Computed values

Calculations on tetragonal ordered Ba$_{2.5}$Ca$_{0.5}$NSb (I4/mmm, no. 139) with DFT-PBE (remark: doubtful: the cell and its end members may not have kept one structure) yield an energy of mixing ΔE$_{mix}$ (reference states: Ca$_{3}$NSb and Ba$_{3}$NSb, both in space group Pm-3m) of 27.21 meV per atom.